Simulation summary

In(OH)F(H2O)–OIn(OH)2(H2O) + H2O (aqueous In–O cleavage, In2O3 cluster model), 3 further explicit waters, in pure water, hydrolysis by ωB97M-V/SMD//B3LYP-D4 (remark: this method missed its lab check; the metal has fewer neighbors than in many solids, so may react far more easily than its film; the metal may hold too few waters; ωB97M-V's barriers on metals are below measured ones; forms with a further bridge, which can be much lower, were left out) -> gas-phase electronic component of the free-energy barrier at 25 °C 34.8 kJ/mol, continuum solvation contribution to ΔG‡ at 25 °C 0.0 kJ/mol, zero-point component ΔE_ZPE of the Gibbs activation energy at 25 °C -0.3 kJ/mol, thermal correction to ΔH‡ at 25 °C (ZPE not included) -3.7 kJ/mol, entropic contribution (−TΔS‡) to the Gibbs free energy of activation at 25 °C 7.0 kJ/mol